Computed values

formula & case & functional & remark & FS energy vs. lone neutral passivated center and HF(g) [eV] \\
\hline
near-interface Si dangling-bond defect backed by one N and two C at nitrided SiO2 on 4H-SiC(11-20) & 0.6 Å into the 4H-SiC from interface 1, total charge 0, reaction: Si-H + HF → Si-F + H2 & HISS & one path at one site in one model; an end point may not be fully relaxed; the products have a lower arrangement; not checked against measurements & -0.40 \\